DFT results

CsKSeO3 in P-3m1 was studied in r2SCAN, where its mean Bader charge (Cs) equals 0.86 e, its mean Bader charge (K) equals 0.87 e, its mean Bader charge (Se) equals 1.92 e and its mean Bader charge (O) equals -1.22 e.